Calculated properties

| Crystal | Symmetry | System | Method | Remark | Equilibrium Ea for Pd-vacancy-assisted diffusion from the ground-state site, Pd-rich [eV] | Si-rich equilibrium activation enthalpy of diffusion via V_Pd, with its most stable site as the zero of energy [eV] |
|---|---|---|---|---|---|---|
| dipalladium silicide (Pd2Si) | P-62m, no. 189 | Cd solute, chemical potentials bounded by the elemental phases or spontaneous vacancy formation, competing compounds not considered | DFT (r2SCAN) | this method missed its lab check | 4.89 | 1.68 |